Computed values

At the rev-vdW-DF2 level, AlSeCl in Pmmn shows a median energy of the optical transitions of 6.331 eV.

At the r2SCAN meta-GGA level, TiZnMgO₄ in Cm shows a median energy of the optical transitions of 6.728 eV.

According to TASK, MgTe in P4₂/mnm (uniaxial strain ∥ [100]: +1%) has a median energy of the optical transitions of 7.208 eV.

According to GGA-PBEsol, SnPbO₃ in R3c has a median energy of the optical transitions of 6.142 eV.

At the HLE17 level, InAgTe₂ in Pna2₁ shows a median energy of the optical transitions of 3.908 eV.

At the r2SCAN meta-GGA level, chalcopyrite CdGeP₂ (+1.6% isotropic strain within the (110) plane) shows a median energy of the optical transitions of 3.955 eV, an energy relative to the unstrained cell of 4.969 meV/atom and a mean in-plane stress, positive in tension of 2.247 GPa.

According to GGA-PBEsol, ZnCd₂Mg₂Se₅ in Imm2 (lattice fixed to that of Mg₂Cd₂ZnS₅) has a median energy of the optical transitions of 5.774 eV.

At the MS1 level, PoBiBr in P3m1 (uniaxial strain ∥ [112̄0]: +3%) shows a median energy of the optical transitions of 3.016 eV.

At the GGA-PBEsol level, AlSc₃YN₅ in Imm2 shows a median energy of the optical transitions of 4.018 eV.

According to HSE06+BSE, NiRbO₆I in P312 (under 6 GPa) has a median energy of the optical transitions of 5.434 eV.

According to SG4, HgBrI in Cmc21 (at 4 GPa) has a median energy of the optical transitions of 4.499 eV.

According to r2SCAN meta-GGA, Al₄CO₄ in Cmc2₁ (uniaxial strain ∥ [100]: -0.5%) has a median energy of the optical transitions of 9.792 eV, an energy relative to the unstrained cell of 0.238 meV/atom and a uniaxial stress, positive in tension of -1.159 GPa.

At the mBJ level, AlCoNbLi in F4̄3m (uniaxial strain ∥ [110]: -2.4%) shows a median energy of the optical transitions of 2.098 eV.

According to GGA-PBEsol, tetragonal perovskite SnSrO₃ has a median energy of the optical transitions of 8.492 eV.

According to TASK, InScY₂Na₄S₈ in C2/m (+3% isotropic strain within the (100) plane) has a median energy of the optical transitions of 7.377 eV.

According to r²SCAN+D3(BJ), InYCl₆ in C2/m has a median energy of the optical transitions of 9.240 eV and an energy relative to the C2 order of -4.001 meV/atom.